| Formula | System | Theory | Remark | co-adsorption energy of the two molecules in the initial state, with negative values meaning binding [eV] | Reaction energy ΔE, separated reactants → separated products [eV] | ΔE_rxn from the separated reactants to the separated products, at the most favourable site found [eV] | Reaction energy from separated reactants to adsorbed products, before desorption [eV] | Combined desorption energy of both gas-phase products [eV] |
|---|---|---|---|---|---|---|---|---|
| α-cristobalite SiO2(101) with 4.9 single silanols per nm² | reaction O-AlMeCl* + H2O + H2O → O-AlCl(OH)* + CH4 + H2O (co-reactant's ligand exchange; following O-H* + AlMe2Cl → O-AlMeCl* + CH4; the grafted Al is bonded to one O and one OH of the surface), 1.63 nm² cell | RPBE//r2SCAN+rVV10 | not checked against measurements | -1.11 | -0.63 | -1.50 | -1.84 | 1.21 |